DFT results

Q: What does r²SCAN+rVV10 give for monoclinic K5As4 (P21, No. 4)?
A: The average volume per atom is 36 Å³/atom.

Q: What does r²SCAN+rVV10 give for 1T-niobium(IV) sulfide (no spin)?
A: The average volume per atom is 19 Å³/atom.

Task: estimate the r²SCAN+rVV10 result for monoclinic SrNb2Se4 (P21/m, No. 11).
Answer: average volume per atom 24 Å³/atom

Q: What does r²SCAN give for monoclinic SrFe2Ge2 (C2/m, No. 12)?
A: The average volume per atom is 19 Å³/atom.

Q: What does r²SCAN give for Hf2Co17 (R-3m)?
A: The average volume per atom is 12 Å³/atom.

Q: What does r²SCAN give for cubic LiRh2Al (Fm-3m, No. 225)?
A: The average volume per atom is 13 Å³/atom.

Task: estimate the r²SCAN result for ScZr2O4N (Cmcm).
Answer: average volume per atom 14 Å³/atom

Task: estimate the r²SCANh result for triclinic Sr15LaTa7TcO24N8 (P1, No. 1).
Answer: average volume per atom 15 Å³/atom